1. AgPt₂Se₃ (space group P-3m1): r²SCAN energy separation between the two highest valence bands 0.16 eV
2. Ge₂ON₂ (space group Cmc2₁): r²SCAN energy separation between the two highest valence bands 0.09 eV